With DFT-PBEsol, we obtain for a neutral S vacancy in a sheet of HfSTe (supercell size: 36 atoms) a thickness between the outermost atoms of 3.432 angstrom, an average nearest-neighbor outward relaxation at the defect site of 0.437 angstrom and a maximum change in position of a host atom of 0.437 angstrom.
With DFT-PBEsol, we obtain for a neutral Te vacancy (site 2 of 6) in a sheet of ScBiSb2Te6 (20-atom cell) a thickness between the outermost atoms of 7.254 angstrom, an average nearest-neighbor outward relaxation at the defect site of -0.094 angstrom and a maximum change in position of a host atom of 0.241 angstrom.
With DFT-PBE, we obtain for neutral Te on the S site (3-fold site) in a sheet of GeSb$_2$S$_2$Te$_2$ (supercell size: 28 atoms) a thickness between the outermost atoms of 10.91 angstrom, an average nearest-neighbor outward relaxation at the defect site of 0.129 angstrom and a maximum change in position of a host atom of 0.424 angstrom.
With DFT-PBEsol, we obtain for Pb replacing Sb in a sheet of InSbTe$_3$ (25% Pb substitution) a thickness between the outermost atoms of 7.201 angstrom, a mean distance between the dopant and its 6 nearest neighbours of 3.129 angstrom and a relative change in area per atom of -0.905 %.
With DFT-PBEsol, we obtain for Sb replacing Sn in a sheet of HfSnS$_2$Se$_2$ (16.7% Sb substitution) a thickness between the outermost atoms of 3.259 angstrom, a mean distance between the dopant and its 6 nearest neighbours of 2.658 angstrom and a relative change in area per atom of 0.123 %.
Calculations on Ge replacing In in a sheet of indium(II) sulfide (5.56% Ge substitution) with DFT-PBEsol yield a thickness between the outermost atoms of 5.171 angstrom, a mean distance between the dopant and its 4 nearest neighbours of 2.491 angstrom and a relative change in area per atom of 0.095 %.
Calculations on a neutral S vacancy in a sheet of WS2 (36-atom cell) with DFT-PBE yield a thickness between the outermost atoms of 3.260 angstrom, an average nearest-neighbor outward relaxation at the defect site of -0.021 angstrom and a maximum change in position of a host atom of 0.093 angstrom.
With DFT-PBE, we obtain for a neutral Hf vacancy (next to 4 S and 2 Se) in a sheet of HfSSe (supercell size: 36 atoms) a thickness between the outermost atoms of 3.412 angstrom, an average nearest-neighbor outward relaxation at the defect site of 0.043 angstrom and a maximum change in position of a host atom of 0.193 angstrom.